Calculated properties

compound	system	method	remark	core-level Zr 3d5/2 binding energy (from the vacuum level of the adsorbate-free surface, calibrated to one measured line) [eV]
hydroxylated m-ZrO₂(-111) at a bridging OH coverage of 4.5 nm⁻²	surface Zr atom (bonded to 6 O, and to I of the adsorbate; 1.5 Å below the adsorbate-free surface's top heavy atom) beside intact adsorbed SiH2I2, at a coverage of 0.75/nm²	HSE06 ΔSCF on r2SCAN+rVV10 geometries	its lab check passed, but had no case like this; its calibration, in a metal, may not carry over; at best metastable, as a reacted form is lower; a bond of the surface opens; less sure for a transition metal in a compound	186.19